Calculated properties

hexagonal Se1 Te1 Tl1 Y1 in P-6m2, No. 187
functional: DFT (r2SCAN)
elastic stiffness constant C13: 24.01 GPa
elastic stiffness constant C33: 66.76 GPa
elastic stiffness constant C44: 21.21 GPa
Poisson's ratio νH in the Hill approximation: 0.265
longitudinal wave velocity of the polycrystalline aggregate: 3.188 km/s
polycrystalline transverse sound velocity: 1.804 km/s

rhombohedral C1 N1 Na1 O1 in R3m, No. 160, (0001) plane strained biaxially by +2.4%
functional: DFT (PBEsol)
unit-cell parameter a: 3.694 Å
c-axis lattice parameter: 14.94 Å
density: 1.834 g/cm³
average nearest-neighbour interatomic distance: 1.518 Å
d_min(Na–first shell): 2.455 Å
distance from sodium to the furthest atom in its first coordination sphere: 2.520 Å
expt.: unstrained C1 N1 Na1 O1 (F5_1 type, R3m): density = 1.937 g/cm³; unstrained C1 N1 Na1 O1 (R3m): a = 3.576, c = 15.1 Å

rhombohedral yttrium tungsten sulfide (Y6WS12) in R-3, No. 148
functional: PET-OMAD-S (machine-learned potential)
VRH shear modulus G: 26.41 GPa
E_Hill: 69.60 GPa
elastic stiffness constant C11: 104.5 GPa
elastic stiffness constant C12: 58.54 GPa
elastic stiffness constant C13: 41.67 GPa
elastic stiffness constant C33: 86.98 GPa

rhombohedral B3 Ga4 N6 P1 in R3m, No. 160
functional: DFT (PBEsol)
atomic volume: 9.9 Å3/atom

rhombohedral cadmium chromium vanadium oxide (CdCr2VO6) in R3, No. 146, uniaxial strain ε = +1% along [11-20]
functional: MACE-MPA-0 (machine-learned potential)
atomic volume: 11.1 Å3/atom

orthorhombic Ta-Ru-Co-Ni compound TaRuCoNi in Pmmm, No. 47
functional: AM05
ΔHf: -0.27 eV per atom

triclinic Cs1 Ge1 Li2 O4 Rb1 in P-1, No. 2
functional: DFT (r2SCAN)
atomic volume: 15.7 Å3/atom

tetragonal calcium nickel nitride (Ca2NiN2) in I4/mmm, No. 139, +1.2% shear, axes [001] and [110]
functional: hybrid DFT (HSE06)
maximum local spin moment: 1.248 Bohr magnetons
energy relative to the unstrained structure: 0.250 meV atom⁻¹
shear stress component: 0.435 GPa

trigonal Ti-Nb-Ni-Zn compound TiNbNi2Zn2 in P-3m1, No. 164
functional: SevenNet-l3i5 (machine-learned potential)
VRH shear modulus G: 44.43 GPa
E_Hill: 122.0 GPa
elastic stiffness constant C11: 229.3 GPa
elastic stiffness constant C12: 140.1 GPa
elastic stiffness constant C13: 111.8 GPa
elastic stiffness constant C33: 247.5 GPa

Ag9InSn2 in P-6m2, +3% biaxial strain in the (0001) plane, other dimensions held
functional: PET-OMat-S (machine-learned potential)
energy relative to the unstrained structure: 14.71 meV atom⁻¹
average in-plane normal stress (+ tensile, − compressive): 3.442 GPa

MnIr2Ga4 in R-3m
functional: DFT (PBEsol)
density of electronic states g(E) within roughly 0.2 eV on either side of the Fermi level: 0.317 states/eV per atom
DOS spin polarization near EF: -17.84 %
VRH shear modulus G: 54.39 GPa
E_Hill: 147.3 GPa
elastic stiffness constant C11: 260.1 GPa
elastic stiffness constant C12: 158.4 GPa

alpha-TeVO4 in P21/c, +0.5% biaxial strain in the (100) plane
functional: DFT (r2SCAN)
magnetization M: 0.17 μB/atom

cubic Ru-Ir compound RuIr3 in Pm-3m, No. 221
functional: DFT (r2SCAN)
atomic volume: 14.1 Å3/atom

tetragonal Sc-Co-Ag compound Sc3CoAg2 in P4/mmm, No. 123, in the Sc3CoCu2 lattice
functional: TM
density of electronic states g(E) within roughly 0.2 eV on either side of the Fermi level: 0.797 states/eV per atom

tetragonal barium strontium zirconium oxide (BaSr3Zr4O12) in P-42m, No. 111, (001) plane strained biaxially by +0.5%
functional: DFT (r2SCAN)
unit-cell parameter a: 5.848 Å
c-axis lattice parameter: 8.364 Å
density: 5.556 g/cm³
average nearest-neighbour interatomic distance: 2.211 Å
d_min(Zr–first shell): 2.075 Å
distance from zirconium to the furthest atom in its first coordination sphere: 2.109 Å

orthorhombic Pd-Cd-Ag compound Pd4Cd3Ag2 in Immm, No. 71
functional: PET-MAD-S 1.6 (machine-learned potential)
atomic volume: 16.8 Å3/atom

triclinic CH3N3O2Se in P-1, No. 2
functional: DFT (r2SCAN)
remark: doubtful: it includes the strain energy of another functional's geometry
ΔHf: 0.08 eV per atom

FeSi-type CrSi, (110) plane strained biaxially by +1.5%
functional: vdW-DF2
calculated band gap: 0.00 eV
expt.: unstrained CrSi (P213): band gap = 0 eV (metallic, no gap)

monoclinic Ag1 Cd1 Cu1 Se2 Si1 Te2 in C2, No. 5
functional: hybrid DFT (HSE06)
mean distance between the cadmium site and the 4 closest atoms: 2.791 Å

rhombohedral magnesium zinc telluride (MgZn6Te7) in R3m, No. 160, (11-20) plane strained biaxially by +1.5%
functional: DFT (r2SCAN)
c-axis lattice parameter: 76.01 Å
density: 5.207 g/cm³
average nearest-neighbour interatomic distance: 2.674 Å
d_min(Mg–first shell): 2.744 Å
distance from magnesium to the furthest atom in its first coordination sphere: 2.833 Å
strain component in the direction normal to (11-20): -1.000 %

Cs2NaSmCl6 in Fm-3m, at 2 GPa
functional: MACE-MPA-0 (machine-learned potential)
atomic volume: 30.6 Å3/atom

AuAgBr5 in C2/m
functional: DFT (PBEsol)
ΔHf: -0.31 eV per atom

hexagonal titanium ruthenium aluminum carbide (Ti4RuAlC2) in P-6m2, No. 187
functional: DFT (r2SCAN)
ΔHf: -0.74 eV per atom

GaSiO3 in P-31m, +0.75% shear strain between [1-100] and [0001]
functional: BLYP
orientationally averaged effective hole mass (harmonic average): 0.534 m_0
energy relative to the unstrained structure: 0.085 meV atom⁻¹
shear stress component: 0.291 GPa

trigonal copper cobalt aluminum oxide (Cu2CoAlO4) in P-3m1, No. 164
functional: MS-PBEl
remark: doubtful: it includes the strain energy of another functional's geometry
ΔHf: -1.50 eV per atom

orthorhombic S1 Se1 Sn1 in Ima2, No. 46, Ima2 atomic arrangement with 57% mixed pairs
functional: PET-OMat-S+D3(BJ) (machine-learned potential)
total energy with respect to the Ima2 configuration with 71% unlike-atom pairs: -2.100 meV atom⁻¹

tetragonal Sr-Mn-Bi compound SrMnBi2 in I-4m2, No. 119, at 3 GPa
functional: DFT (PBEsol)
unit-cell parameter a: 4.443 Å
c-axis lattice parameter: 21.43 Å
density: 8.797 g/cm³
average nearest-neighbour interatomic distance: 2.996 Å
d_min(Mn–first shell): 2.749 Å
distance from manganese to the furthest atom in its first coordination sphere: 2.749 Å

cubic Hf-Au-Cu-In compound HfAuCuIn in F-43m, No. 216
functional: DFT (r2SCAN)
Poisson's ratio νH in the Hill approximation: 0.384
longitudinal wave velocity of the polycrystalline aggregate: 3.812 km/s
polycrystalline transverse sound velocity: 1.653 km/s
Debye temperature (elastic): 213.5 K

tetragonal Pb2 Se1 Te3 Zn2 in P-4m2, No. 115, in the Cd2Zn2SeTe3 lattice
functional: PBEsol0
calculated minimum direct band gap: 1.731 eV
optical transition energy (median): 5.013 eV

orthorhombic Ag-Au-In compound Ag6Au2In in Immm, No. 71, in the Cu2Ag6In lattice
functional: DFT (PBEsol)
density of electronic states g(E) within roughly 0.2 eV on either side of the Fermi level: 0.279 states/eV per atom

tetragonal Pt-Cd-Al compound Pt4Cd3Al in I4/mmm, No. 139
functional: HSEsol
bulk elastic modulus: 181 GPa

monoclinic O7 Si2 Ti2 in C2/m, No. 12, uniaxial strain ε = +2.25% along [010]
functional: vdW-DF
density of electronic states g(E) within roughly 0.4 eV on either side of the Fermi level: 0.458 states/eV per atom
DOS spin polarization near EF: 93.39 %
maximum local spin moment: 0.914 Bohr magnetons